First-principles data

hybrid DFT (HSE06) gives a sheet of In3GaSe3S (-1.5% biaxial strain in its plane) (remark: doubtful) an electron affinity (EA) of 4.00 eV.
DFT-PBEsol gives an isolated sheet of InGaSSe (+0.5% equibiaxial in-plane strain) (remark: doubtful) an electron affinity (EA) of 4.33 eV.
vdW-DF gives an isolated sheet of gold(I) bromide an electron affinity (EA) of 5.86 eV.
LAK gives an isolated sheet of SbAsN₂ (+0.75% equibiaxial in-plane strain) an electron affinity (EA) of 2.77 eV.
DFT-PBE predicts that a sheet of ZrPtS2Se2 (+1.5% uniaxial strain in its plane, at right angles to a shortest lattice vector) (remark: doubtful) has an electron affinity (EA) of 4.79 eV.
rSCAN predicts that an isolated sheet of indium monoselenide (+1.2% equibiaxial in-plane strain) has an electron affinity (EA) of 4.62 eV.
DFT-PBEsol gives an isolated sheet of SnGeS₂Se₂ (remark: doubtful) an electron affinity (EA) of 5.39 eV.
HSE06@PBE gives a sheet of Sb2S3 (+0.75% biaxial strain in its plane) an electron affinity (EA) of 3.98 eV.
DFT-PBEsol predicts that an isolated sheet of mercuric iodide has an electron affinity (EA) of 4.20 eV.
DFT-PBE predicts that a sheet of W3MoS8 (+1% uniaxial strain in its plane, at right angles to a shortest lattice vector) has an electron affinity (EA) of 3.81 eV.
HSE03 predicts that a sheet of Bi2Sb2SeTe5 (remark: doubtful) has an electron affinity (EA) of 4.41 eV.
DFT (LDA) predicts that an isolated sheet of Bi₃GaSe₃Te₃ (using the Bi₃SbSe₃Te₃ cell parameters) has an electron affinity (EA) of 5.20 eV.